DD-r2SCANH gives Mg2SeS (P-4m2) (-2% uniaxial strain along [100]) a calculated smallest direct gap of 4.653 eV.

WC predicts that orthorhombic Ga3AlPAs3 (Pmm2, no. 25) (-1.5% axial strain in the [100] direction) has a calculated smallest direct gap of 0.906 eV.

optB88-vdW predicts that Sn3S5Se (R3) has a calculated smallest direct gap of 1.302 eV.

GW (G₀W₀@PBE) gives monoclinic SnGe3O8 (C2/m, no. 12) (-2% axial strain in the [100] direction) a calculated smallest direct gap of 3.269 eV.

B3LYP predicts that tetragonal CsMgP (P4/nmm, no. 129) has a calculated smallest direct gap of 2.558 eV.

HSE06+D3(BJ) predicts that triclinic C6H9N5Pd (P-1, no. 2) has a calculated smallest direct gap of 4.795 eV.

HSE06 hybrid DFT predicts that SrScAgTe3 (C2/m) has a calculated smallest direct gap of 1.064 eV.

r2SCAN0 predicts that Ba4Sr3MgGe4 (Pm) (on the lattice of Ba4Sr3MgSi4) has a calculated smallest direct gap of 1.272 eV.

HSE06 hybrid DFT predicts that monoclinic CsTaAs2O8 (C2/m, no. 12) ((010)-plane biaxial strain: +1%, cell clamped out of plane) has a calculated smallest direct gap of 5.117 eV, an energy relative to the unstrained cell of 0.161 meV/atom and a mean in-plane stress, positive in tension of 0.464 GPa.

DFT (PBEsol) predicts that tetragonal SrAgTeBr (P4/nmm, no. 129) (with the lattice vectors of SrAgTeCl) has a calculated smallest direct gap of 1.511 eV.

HSE06 hybrid DFT predicts that rhombohedral Sn2AlTaO6 (R-3, no. 148) has a calculated smallest direct gap of 3.362 eV.

DFT-LDA gives monoclinic C16H6Cl2N4 (P21/c, no. 14) (at a pressure of 1 GPa) a calculated smallest direct gap of 1.376 eV.